Computed values

## ferrous chromate, two-dimensional crystal
PBE+U results
remark: doubtful
work function: 7.55 eV

## NbSeS, two-dimensional crystal
DFT-PBE results
remark: doubtful
work function: 5.72 eV

## TaPbPCl, two-dimensional crystal
DFT-r2SCAN results
remark: doubtful
work function: 4.01 eV

## NbWS<sub>2</sub>Se<sub>2</sub>, two-dimensional crystal, +0.75% equibiaxial in-plane strain
DFT-PBEsol results
remark: doubtful
work function: 5.83 eV

## NbW<sub>2</sub>S<sub>6</sub>, two-dimensional crystal
MS2 results
work function: 5.88 eV

## germanium, two-dimensional crystal
DFT-r2SCAN results
remark: doubtful
work function: 4.60 eV

## TiSSe, sheet
DFT-PBEsol results
remark: doubtful
work function: 5.49 eV

## NbMoS<sub>3</sub>Se, two-dimensional crystal, uniaxial strain of -1.5% parallel to the shortest primitive vector
DFT-PBE results
remark: doubtful
work function: 5.96 eV

## GeBiInTe<sub>4</sub>, two-dimensional crystal, uniaxial strain of +2.4% parallel to the shortest primitive vector
DFT-PBE results
remark: doubtful
work function: 5.20 eV

## Nb<sub>2</sub>Se<sub>2</sub>STe, two-dimensional crystal
PW91 results
remark: doubtful
work function: 5.33 eV

## MoSnS2Se2, sheet
DFT-HSE06 results
remark: doubtful
work function: 5.65 eV

## TiZrNTe2, sheet, +0.75% biaxial strain in its plane
DFT-PBEsol results
remark: doubtful
work function: 4.52 eV

## PbSTe, sheet, on the lattice of SnSTe
DFT-PBE results
remark: doubtful
work function: 5.28 eV

## ZnSiS<sub>3</sub>, two-dimensional crystal
DFT-PBE results
remark: doubtful
work function: 5.26 eV

## titanium(IV) telluride, two-dimensional crystal
DFT-PBE results
work function: 4.82 eV

## TaWSe<sub>4</sub>, two-dimensional crystal
RPBE results
work function: 5.20 eV

## Ga<sub>2</sub>Se<sub>2</sub>Te, two-dimensional crystal
DFT-r2SCAN results
remark: doubtful
work function: 5.55 eV

## Ti<sub>3</sub>SnSe<sub>8</sub>, two-dimensional crystal, +2% equibiaxial in-plane strain
DFT-PBEsol results
work function: 5.42 eV

## ReSSe, two-dimensional crystal
DFT-PBEsol results
work function: 4.27 eV

## WVSe2Te2, sheet, +6% uniaxial strain along a shortest lattice vector
PW91 results
remark: doubtful
work function: 4.84 eV

## TaSe2, sheet
DFT-r2SCAN results
work function: 5.52 eV

## ZrTiSe4, sheet
MS2 results
work function: 5.39 eV

## SnMoS4, sheet, +2% biaxial strain in its plane
RPBE results
work function: 5.96 eV

## niobium(IV) selenide, two-dimensional crystal
DFT-PBEsol results
work function: 5.58 eV